{"compound": "V3W2Mo3", "space_group": "Immm", "system": "(010) surface, 8.7 Å film", "method": "PBEsol", "E_vac − E_F [eV]": 4.74}
{"compound": "Ga5NAs4", "space_group": "Imm2", "system": "(100)-oriented surface, slab thickness = 3.8 Å", "method": "PET-OMAD-S (machine-learned potential)", "surface energy per unit area [J m-2]": 0.49}
{"compound": "CaGa4", "space_group": "I4/mmm", "system": "La substituting for Ca, 1 in 9", "method": "HSE06", "remark": "doubtful", "energy of substitution [eV]": -0.97}
{"compound": "In2Y6N", "space_group": "Fm-3m", "method": "rMS-RPBEl", "remark": "doubtful", "average DOS within approximately ±0.4 eV of the Fermi level [states/eV per atom]": 0.740}
{"compound": "SnMgSr", "space_group": "Pnma", "system": "(001)-oriented surface, slab thickness = 4.4 Å", "method": "r2SCAN", "CBM depth below vacuum [eV]": 1.89}
{"compound": "GaRhZr", "space_group": "P-62m", "system": "(10-10)-oriented surface, slab thickness = 12.5 Å", "method": "r2SCAN+SOC", "E_vac − E_F [eV]": 4.02}
{"compound": "dipotassium tritelluride", "space_group": "Pnma", "system": "Bi atom occupying a Te lattice site (Bi_Te) (6-fold site), 1 out of 24", "method": "r2SCAN", "calculated largest energy gap near the Fermi level [eV]": 0.553, "calculated occupied-unoccupied gap [eV]": 0.553}
{"compound": "Au3GeSb", "space_group": "P-1", "system": "(100)-oriented surface, slab thickness = 8.5 Å", "method": "r2SCAN", "average DOS within approximately ±0.2 eV of the Fermi level [states/eV per atom]": 0.259}
{"compound": "D0c AlPt3", "method": "HSE12", "average DOS within approximately ±0.4 eV of the Fermi level [states/eV per atom]": 0.362}
{"compound": "silicon(IV) selenide", "space_group": "P-4m2", "system": "2D sheet, 2-layer", "method": "LDA (VWN)", "directionally averaged hole effective mass (harmonic mean) [m_0]": 0.504}
{"compound": "Sn7Nb10", "space_group": "P-31m", "method": "LDA", "average DOS within approximately ±0.4 eV of the Fermi level [states/eV per atom]": 0.667}
{"compound": "YCu4Al2", "space_group": "I4/mmm", "system": "(101) surface, 11.9 Å film", "method": "WC", "remark": "doubtful: it includes the strain energy of another functional's geometry", "surface energy per unit area [J m-2]": 1.60}
{"compound": "SnGeO3", "space_group": "P21/c", "method": "HSEsol+SOC", "calculated energy gap [eV]": 2.79}
{"compound": "IrTiSi", "space_group": "P31m", "system": "neutral vacant Ti site (Va_Ti), 27-atom supercell, referenced to the pure elements", "method": "SevenNet-l3i5 (machine-learned potential)", "defect formation enthalpy ΔH_f [eV]": 2.24}
{"compound": "Pt2HfScSr", "system": "slab model of the (100) surface, slab thickness of about 9 Å", "method": "r2SCAN", "average DOS within approximately ±0.2 eV of the Fermi level [states/eV per atom]": 1.047}
{"compound": "Al5Ni2Ta", "space_group": "I4/mmm", "method": "r2SCAN", "average DOS within approximately ±0.4 eV of the Fermi level [states/eV per atom]": 0.288}
{"compound": "ZnBa2Si2O7", "space_group": "C2/c", "method": "SevenNet-0 (machine-learned potential)", "formation enthalpy [eV atom⁻¹]": -2.80}
{"compound": "Rh5NiAl6", "space_group": "Immm", "method": "HSE06", "average volume per atom [Å^3/atom]": 12.9}
{"compound": "MgYAl4", "space_group": "Immm", "system": "(100) surface, 4.5 Å film", "method": "r2SCAN", "average DOS within approximately ±0.2 eV of the Fermi level [states/eV per atom]": 0.612}
{"compound": "Ti2Zr3Hf3N8", "space_group": "Cm", "system": "neutral vacant N site (Va_N) (next to 2 Ti and 4 Zr), periodic cell with 48 atoms", "method": "PBEsol", "average DOS within approximately ±0.4 eV of the Fermi level [states/eV per atom]": 0.367}
{"compound": "CdCu2SiS2Se2", "space_group": "Fmm2", "system": "(110)-oriented surface, slab thickness = 13.9 Å", "method": "PBEsol", "CBM depth below vacuum [eV]": 4.95}
{"compound": "VTi2CN2", "space_group": "I4/mmm", "system": "neutral antisite N on the C sublattice (N_C), 30-atom supercell, referenced to the pure elements", "method": "PET-MAD-S 1.6 (machine-learned potential)", "defect formation enthalpy ΔH_f [eV]": -1.41}
{"compound": "ordered Cd0.5Hg0.5S", "space_group": "R3m", "method": "r2SCAN", "remark": "doubtful", "formation enthalpy [eV atom⁻¹]": -0.49}
{"compound": "BiInAg", "space_group": "Immm", "system": "(001)-oriented surface, slab thickness = 5.9 Å", "method": "r2SCAN", "surface energy per unit area [J m-2]": 0.64}
{"compound": "MoZrSi", "space_group": "Pnma", "system": "(001)-oriented surface, slab thickness = 12.3 Å", "method": "optB88-vdW", "E_vac − E_F [eV]": 4.37}
{"compound": "Cd4STe3", "space_group": "P-4m2", "system": "neutral S-on-Te antisite (site 1 of 2), 32-atom cell, from the pure elements", "method": "r2SCAN+D4", "defect formation enthalpy ΔH_f [eV]": -0.49}
{"compound": "ordered Cd0.25Zn0.75O", "space_group": "Pmm2", "system": "Ni atom occupying a Zn lattice site (Ni_Zn) (site 2 of 2), 1 out of 12", "method": "HLE17", "calculated occupied-unoccupied gap [eV]": 0.494}
{"compound": "divanadium pentoxide", "space_group": "Cc", "system": "neutral vacant O site (Va_O) (site 3 of 5), periodic cell with 28 atoms", "method": "HSE06", "calculated occupied-unoccupied gap [eV]": 1.760, "net spin magnetic moment per cell [μB]": 2, "largest on-site spin moment [μB]": 0.973}
{"compound": "okayamalite (Ca2B2SiO7)", "system": "(100)-oriented surface, slab thickness = 3.5 Å", "method": "HSEsol", "ionization potential [eV]": 7.06}
{"compound": "TiSnF6", "space_group": "C2/c", "method": "r2SCAN+D3(BJ)", "calculated largest energy gap near the Fermi level [eV]": 2.996, "calculated occupied-unoccupied gap [eV]": 2.996}
{"compound": "CrInBaF6", "space_group": "P3m1", "system": "Cd atom occupying an In lattice site (Cd_In), 1 out of 6", "method": "r2SCAN", "lattice constant a [angstrom]": 5.745, "c-axis length [angstrom]": 4.670, "average bond length at the dopant site (12 nearest neighbors) [angstrom]": 2.882, "change in average atomic volume [%]": -0.156}
{"compound": "NiRhTa6", "space_group": "Pm-3", "method": "PET-OMat-S (machine-learned potential)", "formation enthalpy [eV atom⁻¹]": -0.19}